Calculated properties

## PTa [No. 109], free-standing 1.14 nm thick (001) film, non-symmetric slab, 8 layers of atoms, tantalum-terminated upper face decorated with ordered fluorine adatoms (9 nm⁻²), at 300 K, current parallel to the less resistive <100> axis in the film plane
PBEsol on rescaled r2SCAN geometries results
remark: not checked against measurements
width-normalised ballistic conductance for a chemical potential shift of -0.2 eV: 9.10 G₀/nm
width-normalised ballistic conductance for a chemical potential shift of -0.1 eV: 8.52 G₀/nm
width-normalised ballistic conductance for a chemical potential shift of +0.1 eV: 6.38 G₀/nm
width-normalised ballistic conductance for a chemical potential shift of +0.2 eV: 4.30 G₀/nm

## SiTa2 [No. 140], free-standing 1.17 nm thick (101) film, 18-atomic-layer slab, both surfaces Ta-terminated, unrelaxed spacing of 0.34 Å to the subsurface Si layer, T = 300 K, transport along [1-1-1]
r2SCAN results
remark: not checked against measurements
width-normalised ballistic conductance for a chemical potential shift of -0.2 eV: 4.52 G₀/nm
width-normalised ballistic conductance for a chemical potential shift of -0.1 eV: 4.30 G₀/nm
width-normalised ballistic conductance for a chemical potential shift of +0.1 eV: 4.12 G₀/nm
width-normalised ballistic conductance for a chemical potential shift of +0.2 eV: 4.38 G₀/nm

## Al3Ti [No. 139], free-standing 3.21 nm thick (001) film, D0₂₂ structure, 15 atomic layers, Al-terminated on both faces, 300 K, current along [010]
PBEsol on rescaled r2SCAN geometries results
remark: not checked against measurements
Sharvin conductance per unit width: 16.0 G₀/nm
ballistic conductance per unit area: 0.387 ×10¹⁵ S/m²
ballistic conductance per unit area relative to bulk: 0.704
(σ/τ)/(σ/τ)_bulk at equal constant τ: 0.593

## NbP [No. 109], free-standing 0.66 nm thick (112) film, asymmetric slab of 6 atomic layers, ordered Cl adlayer of 3.4 atoms/nm² on the Nb-terminated top surface, T = 300 K, transport along [11-1]
PBEsol on rescaled r2SCAN geometries results
remark: not checked against measurements; functionals differ widely on its moments
Sharvin conductance per unit width: 2.37 G₀/nm
ballistic conductance per unit area: 0.282 ×10¹⁵ S/m²
ballistic conductance per unit area relative to bulk: 7.34
(σ/τ)/(σ/τ)_bulk at equal constant τ: 4.01
G_bal/G_bal,clean along the same crystal direction: 0.696

## Si2Ti [No. 63], free-standing 0.71 nm thick (001) film, conduction along [1-10] at 300 K, 4 atomic planes thick
RPBE on rescaled r2SCAN geometries results
remark: not checked against measurements
Sharvin conductance per unit width: 5.19 G₀/nm
ballistic conductance per unit area: 0.559 ×10¹⁵ S/m²
ballistic conductance per unit area relative to bulk: 2.35
(σ/τ)/(σ/τ)_bulk at equal constant τ: 2.90

## AlOs [No. 221], free-standing 1.12 nm thick (111) film, conduction along [1-21] at 300 K, 13 layers of atoms, each face ending in aluminum
PBEsol + non-self-consistent spin-orbit coupling on rescaled r2SCAN geometries results
remark: not checked against measurements
width-normalised ballistic conductance for a chemical potential shift of -0.2 eV: 10.8 G₀/nm
width-normalised ballistic conductance for a chemical potential shift of -0.1 eV: 10.7 G₀/nm
width-normalised ballistic conductance for a chemical potential shift of +0.1 eV: 9.43 G₀/nm
width-normalised ballistic conductance for a chemical potential shift of +0.2 eV: 9.34 G₀/nm

## MoP [P-6m2], free-standing 1.12 nm thick (10-10) film, 8 atomic layers, unlike faces with the top one P-terminated, with 9.7 O atoms/nm² adsorbed in an ordered layer on the top face, 300 K, current along [0001]
RPBE on rescaled r2SCAN geometries results
remark: not checked against measurements
Sharvin conductance per unit width: 6.64 G₀/nm
ballistic conductance per unit area: 0.456 ×10¹⁵ S/m²
ballistic conductance per unit area relative to bulk: 0.620
(σ/τ)/(σ/τ)_bulk at equal constant τ: 0.330
G_bal/G_bal,clean along the same crystal direction: 0.787

## Al2Pt [No. 225], free-standing 2.92 nm thick (110) film, conduction along [1-10] at 300 K, 14 atomic planes thick
PBEsol on rescaled r2SCAN geometries results
remark: not checked against measurements
width-normalised ballistic conductance for a chemical potential shift of -0.2 eV: 26.0 G₀/nm
width-normalised ballistic conductance for a chemical potential shift of -0.1 eV: 26.6 G₀/nm
width-normalised ballistic conductance for a chemical potential shift of +0.1 eV: 26.2 G₀/nm
width-normalised ballistic conductance for a chemical potential shift of +0.2 eV: 27.0 G₀/nm

## Mo2N [No. 141], free-standing 1.19 nm thick (001) film, 18-atomic-layer film, 300 K, current along whichever in-plane ⟨100⟩ axis conducts less
RPBE on rescaled r2SCAN geometries results
remark: not checked against measurements
Sharvin conductance per unit width: 6.26 G₀/nm
ballistic conductance per unit area: 0.405 ×10¹⁵ S/m²
ballistic conductance per unit area relative to bulk: 0.439
(σ/τ)/(σ/τ)_bulk at equal constant τ: 0.280

## Re [No. 194], free-standing 1.05 nm thick (10-11) film, 10 atomic layers thick, both Re surface layers 0.35 Å above the subsurface layer as cut, current in the [11-2-3] direction at 300 K
r2SCAN results
remark: not checked against measurements
width-normalised ballistic conductance for a chemical potential shift of -0.2 eV: 11.8 G₀/nm
width-normalised ballistic conductance for a chemical potential shift of -0.1 eV: 9.93 G₀/nm
width-normalised ballistic conductance for a chemical potential shift of +0.1 eV: 8.82 G₀/nm
width-normalised ballistic conductance for a chemical potential shift of +0.2 eV: 11.0 G₀/nm

## OsSi [Pm-3m], free-standing 1.46 nm thick (110) film, 7 atomic layers, 300 K, current along [001]
PBEsol + non-self-consistent spin-orbit coupling on rescaled r2SCAN geometries results
remark: not checked against measurements
Sharvin conductance per unit width: 11.4 G₀/nm
ballistic conductance per unit area: 0.610 ×10¹⁵ S/m²
ballistic conductance per unit area relative to bulk: 1.72
(σ/τ)/(σ/τ)_bulk at equal constant τ: 1.13

## Ta2N [P-3m1], free-standing 2.45 nm thick (0001) film, 15 atomic layers, both faces Ta-terminated and cut 1.26 Å above the next N layer, 300 K, current along [11-20]
PBEsol + non-self-consistent spin-orbit coupling on rescaled r2SCAN geometries results
remark: not checked against measurements
width-normalised ballistic conductance for a chemical potential shift of -0.2 eV: 20.4 G₀/nm
width-normalised ballistic conductance for a chemical potential shift of -0.1 eV: 18.7 G₀/nm
width-normalised ballistic conductance for a chemical potential shift of +0.1 eV: 16.7 G₀/nm
width-normalised ballistic conductance for a chemical potential shift of +0.2 eV: 16.2 G₀/nm

## NbSi2 [No. 180], free-standing 1.2 nm thick (10-10) film, 17 atomic planes, both surfaces truncated at the Si plane 0.66 Å above the next Si plane, current in the [0001] direction at 300 K
PBEsol + non-self-consistent spin-orbit coupling on rescaled r2SCAN geometries results
remark: not checked against measurements
Sharvin conductance per unit width: 4.99 G₀/nm
ballistic conductance per unit area: 0.323 ×10¹⁵ S/m²
ballistic conductance per unit area relative to bulk: 0.921
(σ/τ)/(σ/τ)_bulk at equal constant τ: 0.390

## AlPt [No. 198], free-standing 0.73 nm thick (100) film, 6 atomic layers, Al/Pt termination on both surfaces, each cut 0.92 Å above the next Al/Pt layer, ordered F adlayer on the top surface at 4.2 atoms/nm², T = 300 K, transport along the lower-conductance in-plane <100> direction
r2SCAN results
remark: not checked against measurements
Sharvin conductance per unit width: 3.46 G₀/nm
ballistic conductance per unit area: 0.366 ×10¹⁵ S/m²
ballistic conductance per unit area relative to bulk: 1.81
(σ/τ)/(σ/τ)_bulk at equal constant τ: 1.60
G_bal/G_bal,clean along the same crystal direction: 0.788

## NbAs [I41md], free-standing 1.13 nm thick (112) film, 10 atomic layers, unlike faces with the top one Nb-terminated, with 3.2 N atoms/nm² adsorbed in an ordered layer on the top face, 300 K, current along [1-10]
r2SCAN results
remark: not checked against measurements; magnetic here, unlike the bulk, perhaps spuriously; functionals differ widely on its moments; very sensitive to the Fermi level
width-normalised ballistic conductance for a chemical potential shift of -0.2 eV: 1.71 G₀/nm
width-normalised ballistic conductance for a chemical potential shift of -0.1 eV: 2.05 G₀/nm
width-normalised ballistic conductance for a chemical potential shift of +0.1 eV: 1.56 G₀/nm
width-normalised ballistic conductance for a chemical potential shift of +0.2 eV: 2.13 G₀/nm

## NW2 [No. 141], free-standing 0.43 nm thick (100) film, conduction along [001] at 300 K, 2 atomic planes thick
r2SCAN results
remark: not checked against measurements
Sharvin conductance per unit width: 5.33 G₀/nm
ballistic conductance per unit area: 0.961 ×10¹⁵ S/m²
ballistic conductance per unit area relative to bulk: 1.33
(σ/τ)/(σ/τ)_bulk at equal constant τ: 1.18